{"compound": "silver", "space_group": "Im-3m", "system": "[001] axis strained uniaxially by +1.2%", "method": "optB88-vdW", "DOS near EF (about ±0.2 eV) [states/eV per atom]": 0.280, "average Fermi velocity [10⁵ m/s]": 13.92}
{"compound": "MgLaNi2Sn2", "space_group": "P-3m1", "method": "HSE06", "DOS near EF (about ±0.2 eV) [states/eV per atom]": 0.444}